Simulation summary

When hexagonal MgTa2B6 (#191) is calculated with r2SCAN, the field gradient Vzz (Mg) is 0.28 ×10²¹ V/m², the field gradient's asymmetry (Mg) is 0.00, the quadrupole coupling size (Mg) is 1.34 MHz, the highest NQR line (Mg) is 0.401 MHz, the field gradient Vzz (Ta) is 11.4 ×10²¹ V/m² and the field gradient's asymmetry (Ta) is 0.00.
We ran r2SCAN+rVV10 on monoclinic Rb3Ce2BiSe6 (#12) and found that its field gradient Vzz (Bi) is -6.84 ×10²¹ V/m², its field gradient's asymmetry (Bi) is 0.02, its quadrupole coupling size (Bi) is 69.8 MHz and its highest NQR line (Bi) is 11.6 MHz.
We ran r2SCAN on orthorhombic SrMg4Ni (#51) and found that its field gradient Vzz (Sr) is 2.66 ×10²¹ V/m², its field gradient's asymmetry (Sr) is 0.65, its quadrupole coupling size (Sr) is 19.6 MHz, its highest NQR line (Sr) is 3.15 MHz, its field gradient Vzz (Ni) is -1.38 ×10²¹ V/m² and its field gradient's asymmetry (Ni) is 0.23.
When orthorhombic BaMg2Al (#63) is calculated with r2SCAN, the field gradient Vzz (Ba) is 10.3 ×10²¹ V/m², the field gradient's asymmetry (Ba) is 0.56, the quadrupole coupling size (Ba) is 58.9 MHz, the highest NQR line (Ba) is 30.9 MHz, the field gradient Vzz (Mg) is 1.08 ×10²¹ V/m² and the field gradient's asymmetry (Mg) is 0.10.
When triclinic VCl5 (#2) is calculated with r2SCAN+rVV10, the field gradient Vzz (V) is -4.57 ×10²¹ V/m², the field gradient's asymmetry (V) is 0.53, the quadrupole coupling size (V) is 5.74 MHz and the highest NQR line (V) is 1.19 MHz.
When orthorhombic Ca6MgIn5 (#65) is calculated with r2SCAN, the field gradient Vzz (Mg) is 0.33 ×10²¹ V/m², the field gradient's asymmetry (Mg) is 0.33, the quadrupole coupling size (Mg) is 1.61 MHz and the highest NQR line (Mg) is 0.473 MHz.
We ran r2SCAN on La2MgIn5 (I4/mmm) and found that its field gradient Vzz (La) is 2.02 ×10²¹ V/m², its field gradient's asymmetry (La) is 0.55, its quadrupole coupling size (La) is 10.0 MHz, its highest NQR line (La) is 2.08 MHz, its field gradient Vzz (Mg) is 0.71 ×10²¹ V/m² and its field gradient's asymmetry (Mg) is 0.00.
We ran r2SCAN on rhombohedral Li4Cd2Sn (#166) and found that its field gradient Vzz (Cd) is -1.46 ×10²¹ V/m², its field gradient's asymmetry (Cd) is 0.00, its field gradient Vzz (Sn) is 4.46 ×10²¹ V/m² and its field gradient's asymmetry (Sn) is 0.00.
When CsYZnO3 (Cmcm) is calculated with r2SCAN, the field gradient Vzz (Zn) is -10.1 ×10²¹ V/m², the field gradient's asymmetry (Zn) is 0.47, the quadrupole coupling size (Zn) is 29.8 MHz and the highest NQR line (Zn) is 8.60 MHz.
We ran r2SCAN+U on Ca2Fe(PO4)2·4H2O (P-1) and found that its field gradient Vzz (Ca) is -2.34 ×10²¹ V/m², its field gradient's asymmetry (Ca) is 0.94, its quadrupole coupling size (Ca) is 2.31 MHz, its highest NQR line (Ca) is 0.448 MHz, its field gradient Vzz (Fe) is 14.5 ×10²¹ V/m² and its field gradient's asymmetry (Fe) is 0.09.
We ran r2SCAN on cubic Y5Ru3Ga2 (#199) and found that its field gradient Vzz (Ru) is -14.9 ×10²¹ V/m², its field gradient's asymmetry (Ru) is 0.90, its quadrupole coupling size (Ru) is 166 MHz, its highest NQR line (Ru) is 44.5 MHz, its field gradient Vzz (Ga) is 9.44 ×10²¹ V/m² and its field gradient's asymmetry (Ga) is 0.00.
We ran r2SCAN on KGeNbO5 (C2/c) and found that its field gradient Vzz (K) is 3.13 ×10²¹ V/m², its field gradient's asymmetry (K) is 0.34, its quadrupole coupling size (K) is 4.56 MHz, its highest NQR line (K) is 2.32 MHz, its field gradient Vzz (Ge) is -1.80 ×10²¹ V/m² and its field gradient's asymmetry (Ge) is 0.76.